fcc cobalt metal, (331) surface plane by r2SCAN → work function 4.62 eV; vs measured: Co (fcc, Fm-3m): work function 5 eV
L12 hafnium trialuminide, (111) surface plane by r2SCAN → work function 4.40 eV
ZrCuSiAs [P4/nmm, no. 129], (110) surface plane by r2SCAN → work function 4.21 eV
Cu5Au [Cmmm, no. 65], (131) surface plane by r2SCAN → work function 4.88 eV
Hf3Rh2C2 [P-3m1, no. 164], (01-12) surface plane by r2SCAN → work function 3.66 eV
L10 AgAu [P4/mmm], (100) surface by r2SCAN → work function 4.67 eV
Cu2TiAl [Fm-3m, no. 225], (110) surface plane by r2SCAN → work function 4.63 eV
Mn4FeCo3 [Immm, no. 71], (010) surface plane by r2SCAN → work function 4.47 eV